According to HSE06 on r2SCAN geometries, an O atom (bonded to 1 In, 1 Ga and 2 Zn at 1.90 to 2.13 Å) in InGaZnO4 (amorphous, low density, 5.24 g/cm³) (defect-free, quenched sample 4) (remark: such values missed their lab check; a learned potential made the glass) has a quadrupole coupling C_Q of ¹⁷O of 1.89 MHz.